Task: estimate the DFT (PBEsol) result for ordered Mg₀.₁₂₅Zn₀.₈₇₅O in P3m1 (+3% (0001) biaxial strain, out-of-plane dimension fixed) (remark: doubtful).
Answer: orientationally averaged electronic relative permittivity εr,∞ 4.918 and isotropically averaged refractive index n(λ → ∞) 2.218

Task: estimate the DFT (PBEsol) result for LaYNb₂O₈ in I4̄.
Answer: orientationally averaged electronic relative permittivity εr,∞ 4.830, isotropically averaged refractive index n(λ → ∞) 2.198 and birefringence (ne − no) -0.059

Q: What does r2SCAN meta-GGA give for Zn₂Sn₃O₈ in C2/m?
A: The orientationally averaged electronic relative permittivity εr,∞ is 3.938 and the isotropically averaged refractive index n(λ → ∞) is 1.984.

Q: What does r²SCAN+D3(BJ)-ATM give for tin carbide (SnC) in P3m1 (+2.4% (0001) biaxial strain, out-of-plane dimension fixed) (remark: doubtful)?
A: The orientationally averaged electronic relative permittivity εr,∞ is 10.18 and the isotropically averaged refractive index n(λ → ∞) is 3.191.

Q: What does r2SCAN meta-GGA give for ordered Sc₀.₅Ga₀.₅N in P1?
A: The orientationally averaged electronic relative permittivity εr,∞ is 5.998 and the isotropically averaged refractive index n(λ → ∞) is 2.449.

Task: estimate the DFT (PBEsol) result for ZnAl4As4S in R3m (+2.4% biaxial strain in the (0001) plane) (remark: doubtful).
Answer: orientationally averaged electronic relative permittivity εr,∞ 9.073 and isotropically averaged refractive index n(λ → ∞) 3.012

Q: What does r²SCAN+D3(BJ)-ATM give for B₆Sb₅P in P31m (shear strain of +4.5% between the [112̄0] and [0001] directions) (remark: doubtful)?
A: The orientationally averaged electronic relative permittivity εr,∞ is 10.56 and the isotropically averaged refractive index n(λ → ∞) is 3.249.

Task: estimate the r2SCAN meta-GGA result for CsKAuSb in Ama2.
Answer: orientationally averaged electronic relative permittivity εr,∞ 6.580 and isotropically averaged refractive index n(λ → ∞) 2.565

Task: estimate the DFT (PBEsol) result for Cs₂K₂OAt₂ in I4/mmm (remark: doubtful).
Answer: orientationally averaged electronic relative permittivity εr,∞ 3.428 and isotropically averaged refractive index n(λ → ∞) 1.851

Task: estimate the DFT (PBEsol) result for CsYZnSe₃ in Cmcm.
Answer: orientationally averaged electronic relative permittivity εr,∞ 5.693 and isotropically averaged refractive index n(λ → ∞) 2.386

Q: What does r²SCAN+D3(BJ) give for K₂TlVSe₄ in I4̄2m (P = 0.5 GPa)?
A: The orientationally averaged electronic relative permittivity εr,∞ is 5.961 and the isotropically averaged refractive index n(λ → ∞) is 2.442.

Task: estimate the DFT-LDA result for NaLiCdTiO₄ in I4̄ (+3% biaxial strain parallel to (001)).
Answer: orientationally averaged electronic relative permittivity εr,∞ 3.679, isotropically averaged refractive index n(λ → ∞) 1.918 and birefringence (ne − no) 0.029

Q: What does DFT (PBEsol) give for RbMgAsBrCl₅ in P1?
A: The orientationally averaged electronic relative permittivity εr,∞ is 3.218 and the isotropically averaged refractive index n(λ → ∞) is 1.794.

Task: estimate the DFT (PBEsol) result for Mg₂HgCd₂S₅ in I4̄m2 (P = 1.5 GPa) (remark: doubtful).
Answer: orientationally averaged electronic relative permittivity εr,∞ 5.925 and isotropically averaged refractive index n(λ → ∞) 2.434

Q: What does r²SCAN+D4 give for Rb₂TlInO₄ in P2/m?
A: The orientationally averaged electronic relative permittivity εr,∞ is 4.198 and the isotropically averaged refractive index n(λ → ∞) is 2.049.

Task: estimate the r2SCAN meta-GGA result for ZrSi₃C₄ in P4̄m2 (remark: doubtful).
Answer: orientationally averaged electronic relative permittivity εr,∞ 9.353 and isotropically averaged refractive index n(λ → ∞) 3.058

Q: What does r2SCAN meta-GGA give for Mg₂Si₂PSbAs₂ in C2 (+3% biaxial strain parallel to (001)) (remark: doubtful)?
A: The orientationally averaged electronic relative permittivity εr,∞ is 9.451 and the isotropically averaged refractive index n(λ → ∞) is 3.074.

Task: estimate the r2SCAN meta-GGA result for Ba₃In₂As₂P₂ in C2.
Answer: orientationally averaged electronic relative permittivity εr,∞ 8.858 and isotropically averaged refractive index n(λ → ∞) 2.976

Task: estimate the DFT (PBEsol) result for NaCuC2 in P4/mmm (+1% biaxial strain in the (110) plane) (remark: doubtful).
Answer: orientationally averaged electronic relative permittivity εr,∞ 4.771 and isotropically averaged refractive index n(λ → ∞) 2.184

Q: What does r2SCAN meta-GGA give for Tl₂InH₃F₆ in C2/m?
A: The orientationally averaged electronic relative permittivity εr,∞ is 2.514 and the isotropically averaged refractive index n(λ → ∞) is 1.586.

Task: estimate the r2SCAN meta-GGA result for PbCd₄Te₅ in Imm2.
Answer: orientationally averaged electronic relative permittivity εr,∞ 7.667 and isotropically averaged refractive index n(λ → ∞) 2.769

Task: estimate the r2SCAN meta-GGA result for Cd2Sc3InO8 in R-3m.
Answer: orientationally averaged electronic relative permittivity εr,∞ 4.197, isotropically averaged refractive index n(λ → ∞) 2.049 and birefringence (ne − no) 0.005

Task: estimate the DFT (PBEsol) result for ZnCd₃SeTe₃ in Pmm2 (remark: doubtful: two programs disagree under PBEsol).
Answer: orientationally averaged electronic relative permittivity εr,∞ 8.983 and isotropically averaged refractive index n(λ → ∞) 2.997

Task: estimate the DFT (PBEsol) result for TlHF2 in R-3m.
Answer: orientationally averaged electronic relative permittivity εr,∞ 2.465, isotropically averaged refractive index n(λ → ∞) 1.570 and birefringence (ne − no) -0.032

Task: estimate the SOGGA11 result for BaSr5Si2O10 in Fmm2.
Answer: orientationally averaged electronic relative permittivity εr,∞ 3.544 and isotropically averaged refractive index n(λ → ∞) 1.883

Task: estimate the DFT (PBEsol) result for Ruddlesden–Popper Cs₂PbCl₂I₂ (remark: doubtful: two programs disagree under PBEsol).
Answer: orientationally averaged electronic relative permittivity εr,∞ 3.863 and isotropically averaged refractive index n(λ → ∞) 1.966

In the lab, AgAlSe2 (chalcopyrite, I-42d) shows a refractive index of 2.47.
Q: What does DFT (PBEsol) give for silver aluminium selenide (AgAlSe₂) in P6₃/mmc (remark: doubtful)?
A: The orientationally averaged electronic relative permittivity εr,∞ is 8.213 and the isotropically averaged refractive index n(λ → ∞) is 2.866.

In the lab, CaAl4O7 (C2/c) shows a refractive index of 1.64 (single crystal, approximate, 0.4% Nd).
Task: estimate the r²SCAN+D4 result for calcium dialuminate (CaAl₄O₇) in C2/c.
Answer: orientationally averaged electronic relative permittivity εr,∞ 2.683 and isotropically averaged refractive index n(λ → ∞) 1.638

Task: estimate the r²SCAN+D4 result for Ca₃Mg₃N₄ in C2 (remark: doubtful).
Answer: orientationally averaged electronic relative permittivity εr,∞ 6.056 and isotropically averaged refractive index n(λ → ∞) 2.461

Task: estimate the DFT (PBEsol) result for Rb3K3TeS2Se3 in R3 (remark: doubtful).
Answer: orientationally averaged electronic relative permittivity εr,∞ 3.699 and isotropically averaged refractive index n(λ → ∞) 1.923

Task: estimate the HLE16 result for CsBeAs in P6̄m2.
Answer: orientationally averaged electronic relative permittivity εr,∞ 5.891 and isotropically averaged refractive index n(λ → ∞) 2.427

Task: estimate the r²SCAN+D3(BJ)-ATM result for ZnSc2SeS3 in Cm (on the lattice of ZnGa2SeS3).
Answer: orientationally averaged electronic relative permittivity εr,∞ 6.127 and isotropically averaged refractive index n(λ → ∞) 2.475